Computed values

beta-Ta (space group P42/mnm), at 300 K / r2SCAN (remark: metallic, and in good metals electrons carry most of the heat; the lattice part leaves out scattering by electrons, so may be too high) / electronic thermal conductivity from the Wiedemann–Franz law at 300 K 3.7 W m⁻¹ K⁻¹ / lattice thermal conductivity along the a axis 6.6 W m⁻¹ K⁻¹ / b-axis lattice thermal conductivity 6.6 W m⁻¹ K⁻¹ / c-axis lattice thermal conductivity 12 W m⁻¹ K⁻¹; vs experiment: Ta (Im-3m): thermal conductivity = 54.4 W/(m K) (annealed); Ta (bcc, Im-3m): thermal conductivity = 57 W/(m K)
MnMgSiO4 olivine / r2SCAN+U / root mean square displacement (RMSD) of Mg along the crystallographic a axis at 298 K 0.085 Å / root-mean-square displacement of magnesium atoms along b at 298 K 0.071 Å / rms displacement of Mg along c at 298 K 0.071 Å / root mean square displacement (RMSD) of Mn along the crystallographic a axis at 298 K 0.072 Å / root-mean-square displacement of manganese atoms along b at 298 K 0.076 Å / rms displacement of Mn along c at 298 K 0.081 Å
Zr2TiPd4Sb4 (space group I-42m), at 300 K / r2SCAN / lattice thermal conductivity along the a axis 8.5 W m⁻¹ K⁻¹ / b-axis lattice thermal conductivity 8.5 W m⁻¹ K⁻¹ / c-axis lattice thermal conductivity 7.8 W m⁻¹ K⁻¹
Sm3NaGeS7 (space group P6_3, no. 173) / r2SCAN / 11 component of the elastic stiffness tensor in Voigt notation 117 GPa / 12 component of the elastic stiffness tensor in Voigt notation 38.1 GPa / 13 component of the elastic stiffness tensor in Voigt notation 54.4 GPa / 33 component of the elastic stiffness tensor in Voigt notation 86.9 GPa / 44 component of the elastic stiffness tensor in Voigt notation 44.4 GPa
GaCaSrGeN (space group P2_1/m, no. 11), at 600 K / r2SCAN / phonon frequency below which 50% of the heat is carried for a grain size of 100 nm 60 1/cm / phonon frequency below which 90% of the heat is carried for a grain size of 100 nm 122 1/cm
Cs3BP2 (space group C2/c), electrons / HSE06 + spin-orbit coupling / Seebeck coefficient (1e+18 cm⁻³ doping, 300 K) -536 uV/K / Seebeck coefficient (1e+19 cm⁻³ doping, 300 K) -339 uV/K / Seebeck coefficient (1e+20 cm⁻³ doping, 300 K) -158 uV/K / Seebeck coefficient (1e+21 cm⁻³ doping, 300 K) -46 uV/K
MnBa2Te3 (space group Pnma, no. 62) / r2SCAN+rVV10 / average on-site IFC (Ba) 57 N/m / average on-site IFC (Mn) 84 N/m / average on-site IFC (Te) 72 N/m
CdSiP2 (space group I-42d) / r2SCAN / rms displacement of Si along one axis at 0 K 4.8 pm / rms displacement of Si along one axis at 300 K 8.0 pm / rms displacement of P along one axis at 0 K 4.8 pm / rms displacement of P along one axis at 300 K 8.6 pm / rms displacement of Cd along one axis at 0 K 4.4 pm / rms displacement of Cd along one axis at 300 K 10.8 pm
PbFCl-type NdOCl, negative charge carriers (e⁻) / r2SCAN + spin-orbit coupling / Seebeck coefficient (1e+18 cm⁻³ doping, 300 K) -410 uV/K / Seebeck coefficient (1e+19 cm⁻³ doping, 300 K) -219 uV/K / Seebeck coefficient (1e+20 cm⁻³ doping, 300 K) -71 uV/K
NiSn(PO4)2 (space group P21/m) / r2SCAN+U / root mean square displacement (RMSD) of P along the crystallographic a axis at 298 K 0.070 Å / root-mean-square displacement of phosphorus atoms along b at 298 K 0.068 Å / rms displacement of P along c at 298 K 0.063 Å / root mean square displacement (RMSD) of O along the crystallographic a axis at 298 K 0.083 Å / root-mean-square displacement of oxygen atoms along b at 298 K 0.089 Å / rms displacement of O along c at 298 K 0.083 Å
ordered Ba1.5Sr0.5MgSi2O7 (space group Cm, no. 8), at 300 K / r2SCAN / lattice thermal conductivity along the a axis 3.1 W m⁻¹ K⁻¹ / b-axis lattice thermal conductivity 3.0 W m⁻¹ K⁻¹ / c-axis lattice thermal conductivity 2.1 W m⁻¹ K⁻¹
SnGaAgSe4 (space group I-4, no. 82) / r2SCAN and r2SCAN+rVV10 / clamped-ion dielectric permittivity ε(∞) 7.60 / ionic dielectric constant 2.71 / refractive index n 2.76 / birefringence 0.048 / optical reflectivity at photon energies below Eg 0.219 / electronic dipole polarizability 30.4 Å³ per formula unit
Sc2MnSe2S2 (space group Cm, no. 8), at 300 K / r2SCAN / cubic anharmonic force as a percentage of the harmonic force at classical thermal displacements 19 / percent of heat-carrying phonon scattering due to four-phonon processes 8 / Wigner coherence term as a percentage of total κL 7
MnAgO4 (space group P2_1/c, no. 14) / r2SCAN / energy above the hull (EAH) 75 meV/atom / E_coh 3.90 eV/atom / density 4.66 g/cc; vs experiment: density = 4.49 g/cm³ (298 K)
anti-Ruddlesden-Popper Ba4Sb2O (space group I4/mmm), holes / r2SCAN + spin-orbit coupling (remark: The undoped crystal's own electrons and holes change the coefficient by 10 μV/K or more up to 10¹⁸ per cm³ at 900 K, and the second set's often at heavier doping and lower temperature too. Those values hang on the gap, and on giving electrons and holes the same relaxation time. r2SCAN usually makes a gap too narrow. HSE06 gives these bands a gap of 0.95 eV) / maximum PF/τ at 900 K with a Seebeck coefficient of at least 100 μV/K in magnitude 16 ×10¹⁰ W/(m K² s)
MoW2Se6 (space group P3m1, no. 156) / r2SCAN+rVV10 / calculated lowest direct bandgap including spin-orbit interaction 1.12 eV